Computed values

| formula | space group | case | method | remark | result |
|---|---|---|---|---|---|
| C14H14NiO16 | P-1 | - | HSE06 | doubtful | direction-averaged hole mass mh (harmonic mean) 4.594 m0 |
| In4Ni4Co4Zr3Hf | P-43m | - | PBEsol | - | average DOS within approximately ±0.4 eV of the Fermi level 0.810 states/eV per atom; degree of spin polarisation around EF -9.82 %; largest atomic spin magnetic moment 0.617 Bohr magnetons |
| W3Ta5 | R32 | +1% [0001] uniaxial strain | PBEsol | - | average DOS within approximately ±0.2 eV of the Fermi level 1.087 states/eV per atom; strain energy Es 0.687 meV/atom; uniaxial stress (+ tensile, − compressive) 1.142 GPa |
| Ga2Cu4AgLiS8 | Amm2 | +2% biaxial strain parallel to (010) | PBEsol | - | average DOS within approximately ±0.4 eV of the Fermi level 0.625 states/eV per atom; strain energy Es 4.069 meV/atom; mean in-plane stress σ∥ (positive = tensile) 1.809 GPa |
| Co2NiGe2 | P4/mbm | using the PdCo2Ge2 cell parameters | GAM | - | average DOS within approximately ±0.2 eV of the Fermi level 0.829 states/eV per atom |
| C2H7N3O2 | P-1 | pressurized to 1 GPa | r²SCAN+D3(BJ) | - | conduction-band effective mass 3.00 m0 |
| Au7Ag2 | P-31m | - | PBEsol | - | average DOS within approximately ±0.2 eV of the Fermi level 0.247 states/eV per atom |
| Co2LaP | Cmmm | FM state | optB88-vdW | - | magnetic moment per atom 0.0 μ_B/atom |